Calculated properties

| Formula | Space group | Method | Atomic volume [Å^3/atom] |
|---|---|---|---|
| WSiAs | P4/nmm, tetragonal | r2SCAN meta-GGA | 15.5 |